Computed values

At the r2SCAN level, CuMg2(PO4)2 [No. 2] shows an average on-site IFC (Cu) of 224 N/m, an average on-site IFC (Mg) of 169 N/m, an average on-site IFC (P) of 1014 N/m and an average on-site IFC (O) of 356 N/m.
At the HSE06+SOC level, positive charge carriers (holes) in AgNbO3 [No. 63] shows an absolute Seebeck coefficient S(T = 600 K) at doping level N = 1e+18 cm⁻³ of 816 μV K⁻¹, an absolute Seebeck coefficient S(T = 600 K) at doping level N = 1e+19 cm⁻³ of 618 μV K⁻¹, an absolute Seebeck coefficient S(T = 600 K) at doping level N = 1e+20 cm⁻³ of 422 μV K⁻¹ and an absolute Seebeck coefficient S(T = 600 K) at doping level N = 1e+21 cm⁻³ of 241 μV K⁻¹.
According to HSE06+SOC, HfP2 [Pnma] has a c-axis electrical conductivity per relaxation time σ/τ of the undoped material at 300 K of 39 ×10¹⁸ per Ω m s, a c-axis electrical conductivity per relaxation time σ/τ of the undoped material at 600 K of 41 ×10¹⁸ per Ω m s and a c-axis electrical conductivity per relaxation time σ/τ of the undoped material at 900 K of 45 ×10¹⁸ per Ω m s.
At the r2SCAN+rVV10 level, GaTeCl [Pnnm] shows a square root of the a-axis mean-square displacement of Ga at 298 K of 0.111 Å, a root mean square displacement (RMSD) of Ga along the crystallographic b axis at 298 K of 0.129 Å, a 298 K rms displacement ⟨u_c²⟩^(1/2) of gallium atoms of 0.110 Å, a square root of the a-axis mean-square displacement of Te at 298 K of 0.113 Å, a root mean square displacement (RMSD) of Te along the crystallographic b axis at 298 K of 0.121 Å and a 298 K rms displacement ⟨u_c²⟩^(1/2) of tellurium atoms of 0.102 Å.